Cu2 Mn1 Pd3 [P-3m1] by r2SCAN → average Bader charge of Mn 0.93 e, average Bader charge of Pd -0.44 e, average Bader charge of Cu 0.19 e
Co1 Cu1 Pd6 [P4/mmm] by r2SCAN → average Bader charge of Co 0.62 e, average Bader charge of Pd -0.15 e, average Bader charge of Cu 0.30 e